First-principles data

Zn6Zr2Mg [P6/mmm, hexagonal]
functional: r²SCAN
width of the photon-energy range with hyperbolic dispersion: 0.00 eV
mean imaginary dielectric constant ε₂ due to interband transitions at wavelengths of 800 to 2500 nm: 37

GaBa3S4Br [Pnma, orthorhombic]
functional: r2SCAN+rVV10 shifted to the HSE06 gap
direct absorption onset at α = 1 μm⁻¹: 4.39 eV
calculated energy difference ΔE (absorption onset minus band gap): 0.32 eV
direct absorption onset at α = 10 μm⁻¹: 4.79 eV
direct optical absorption coefficient α at λ = 589 nm: 0.00 per μm
limiting efficiency of a 0.5-micrometre-thick solar cell based on the direct absorption spectrum: 0.0 %

Al7Pd2Y3 [R-3m, rhombohedral]
functional: r²SCAN
shear modulus G: 65.5 GPa
elastic modulus: 161 GPa
Poisson's ratio (μ): 0.23
volumetric mass density: 4.92 g/cm3
bulk modulus (K): 99.7 GPa
universal anisotropy index A^U: 0.03

MgBiS2Br [C2/m, monoclinic]
functional: r2SCAN with spin–orbit coupling
valence-band spin splitting Δ_v: 0.00 meV
linear-in-k valence-band spin-splitting parameter: 0.00 eV Å
conduction-band spin splitting Δ_c: 0.00 meV
SOC-induced spin-splitting parameter α (conduction band): 0.00 eV Å

Pd20La3Ge6 [Fm-3m, cubic]
functional: r²SCAN
calculated VBM–CBM gap: 0.00 eV

Na2Mn2TaSe6 [C2/m]
functional: r²SCAN
E_form: -0.99 eV/atom

Mn2VAl [P4/mmm]
functional: r²SCAN
absorption cross section per particle volume (C_abs/V) for a small sphere immersed in water, 400 to 700 nm: 11 μm²/μm³
absorption cross section per particle volume (C_abs/V) for a small sphere immersed in water, 700 to 1350 nm: 5.9 μm²/μm³

OsRhMgO6 [P42nm, tetragonal]
functional: r²SCAN
calculated minimum direct band gap: 0.23 eV
calculated band-gap energy (incl. SOC): 0.17 eV